{"formula": "clean (100) facet of TiN", "case": "ordered monolayer of the thiol C12H26S (R-SH → RS* + ½ H2, R = dodecyl), 1-molecule cell, 3.74 molecules/nm²", "xc": "r2SCAN+rVV10 on rev-vdW-DF2 geometries", "remark": "this kind of calculation missed its lab check; such changes were mostly too negative", "overlayer-induced change in work function ΔW [eV]": 1.06}